A neutral ruthenium-on-platinum antisite (Ru<sub>Pt</sub>) in PtRuCaSi<sub>2</sub> (I-4m2) (25-atom host supercell) was studied in r2SCAN, where its near-Fermi-level density of states (DOS, window half-width ≈ 0.4 eV) equals 0.357 states/eV per atom. Within LDA, Te substituting for Pt in 1T-PtSe2 (P-3m1) (1 in 9) is found to have a near-Fermi-level density of states (DOS, window half-width ≈ 0.4 eV) of 0.257 states/eV per atom. Within MS-PBEl, Ga<sub>2</sub>AuSe<sub>4</sub> (P-42m) is found to have a near-Fermi-level density of states (DOS, window half-width ≈ 0.4 eV) of 0.445 states/eV per atom. Within r2SCAN, an iridium dopant on a copper site (Ir<sub>Cu</sub>) in Cu<sub>3</sub>AsS<sub>4</sub> (P-43m) (sublattice concentration 1/12) is found to have a near-Fermi-level density of states (DOS, window half-width ≈ 0.4 eV) of 0.344 states/eV per atom.